Simulation summary

## RbKI3 [Cm]
r2SCAN+rVV10, for the best-conducting or the mean polarisation results
threshold energy for interband transitions to give ε″ = 1 (most conductive or averaged polarisation): 5.15 eV
energy of the lowest-lying plasmon mode for the most conducting or the mean polarization: 3.10 eV

## distrontium cuprate (Sr$_{2}$CuO$_{3}$) [Immm, No. 71]
r2SCAN, for the best-conducting or the mean polarisation results
threshold energy for interband transitions to give ε″ = 1 (most conductive or averaged polarisation): 2.93 eV
energy of the lowest-lying plasmon mode for the most conducting or the mean polarization: 2.10 eV

## yttrium carbide Y$_{4}$C$_{7}$ [P2$_{1}$/c, No. 14]
r2SCAN, for the best-conducting or the mean polarisation results
threshold energy for interband transitions to give ε″ = 1 (most conductive or averaged polarisation): 0.35 eV

## lithium thallium antimonide LiTlSb [F-43m, No. 216]
r2SCAN, for the best-conducting or the mean polarisation results
threshold energy for interband transitions to give ε″ = 1 (most conductive or averaged polarisation): 0.31 eV
energy of the lowest-lying plasmon mode for the most conducting or the mean polarization: 11.88 eV

## KGeTe [Cmcm]
r2SCAN, for the best-conducting or the mean polarisation results
threshold energy for interband transitions to give ε″ = 1 (most conductive or averaged polarisation): 0.74 eV
energy of the lowest-lying plasmon mode for the most conducting or the mean polarization: 2.81 eV

## BaZnI [P-3m1]
r2SCAN+rVV10, for the best-conducting or the mean polarisation results
threshold energy for interband transitions to give ε″ = 1 (most conductive or averaged polarisation): 0.80 eV
energy of the lowest-lying plasmon mode for the most conducting or the mean polarization: 2.37 eV

## rubidium palladium hydride RbPdH$_{2}$ [P4/mmm, No. 123]
r2SCAN+rVV10, for the best-conducting or the mean polarisation results
threshold energy for interband transitions to give ε″ = 1 (most conductive or averaged polarisation): 2.14 eV
energy of the lowest-lying plasmon mode for the most conducting or the mean polarization: 2.15 eV